At the rev-vdW-DF2 level, an ordered monolayer of C6H6O (R-OH → RO* + ½ H2, R = phenyl) on clean tantalum (110) surface (remark: not checked against measurements; a small difference, which magnifies errors; at one density or more, a ring has leant over, and binds through its carbons) shows a differential reaction energy per molecule from 3.72 to 4.35 molecules/nm² (negative = favorable) of -1.9 eV and a differential reaction energy per molecule from 4.35 to 5.21 molecules/nm² (negative = favorable) of -0.1 eV.
At the r2SCAN on r2SCAN+rVV10 geometries level, the adsorbed product of the step AlHMe2 → AlMe2* + H* on bare Ir(111) surface (at a coverage of 0.98/nm²) (remark: the product may have lower forms) shows a work function after adsorption of 4.88 eV.